DFT results

At the HISS level, the (10-11) surface plane of potassium trifluorostannate(II) [R-3, #148] (t_film = 16.0 Å) shows a CBM depth below vacuum of 1.0 eV.
According to r2SCAN0, CaH4O2Cl2 [C2/m, #12] has a strong-absorption onset (α = 10 μm⁻¹) of 8.547 eV, a reflectance at 589 nm of 4.141 %, a real part of the complex refractive index at 589 nm of 1.511, an imaginary refractive index (589 nm) of 0.000, a real part of the complex refractive index at 193 nm of 1.654 and an imaginary refractive index (193 nm) of 0.000.
At the r2SCAN level, Cd5Se4Te(100) surface [I-4, #82] (t_film = 9.7 Å) shows a specific surface energy of 0.6 J m-2.
At the LDA level, a neutral vacant As site (Va(As)) in ThAsS [P4/nmm, #129] (24-atom host supercell) (remark: doubtful) shows a density of states within about 0.4 eV of the Fermi energy of 0.435 states/eV per atom.
At the HSE06 level, Ga2PAs [P4/mmm, #123] shows a density of states within about 0.4 eV of the Fermi energy of 0.391 states/eV per atom.
According to SCAN+rVV10, Nb4TeSe3S4 [Pm, #6] has a density of states within about 0.4 eV of the Fermi energy of 0.688 states/eV per atom.
According to rVV10, Zr6BiSb [Pm-3, #200] has a density of states within about 0.4 eV of the Fermi energy of 1.341 states/eV per atom.
According to TPSS, a neutral vacant Sn site (Va(Sn)) (7-fold site) in Co3Sn7 [Im-3m, #229] (40-atom host supercell) has a density of states within about 0.4 eV of the Fermi energy of 0.467 states/eV per atom.
According to r2SCAN+D3(BJ), Ga5PAs3Sb(010) surface [Imm2, #44] (t_film = 8.1 Å) has a CBM depth below vacuum of 3.9 eV.
At the r2SCAN level, LaPdGaAl(11-20) surface [R3m, #160] (t_film = 4.2 Å) shows a vacuum work function of 3.8 eV.
According to LDA, Ca2CdO3(10-10) surface [P-3m1, #164] (t_film = 11.7 Å) has a CBM depth below vacuum of 2.9 eV.
According to N12, Pt replacing Fe (Pt(Fe)) in D019 Fe3Ga (Pt doping level: 16.7%) has a density of states within about 0.4 eV of the Fermi energy of 0.749 states/eV per atom, a spin polarisation near the Fermi level of -40.45 %, a total spin moment m_s of the cell of 11.46 μ_B and a largest on-site spin moment of 2.355 μ_B.
According to r2SCAN, FeAlGe(001) surface [P4/nmm, #129] (t_film = 10.9 Å) has a density of states within about 0.2 eV of the Fermi energy of 0.528 states/eV per atom.
At the rev-vdW-DF2 level, TaSn3Te4S2Se2 [Pm, #6] shows a ΔH_f of -0.3 eV per atom.
According to LDA, CoPtNiAl [R3m, #160] (remark: doubtful: it includes the strain energy of another functional's geometry) has a ΔH_f of -0.2 eV per atom.
At the r2SCAN+SOC level, Ti replacing Pd (Ti(Pd)) in TaPd [P4/nmm, #129] (1-in-16 replacement) (remark: doubtful: it includes the strain energy of another functional's geometry) shows a ΔE_sub of 1.3 eV.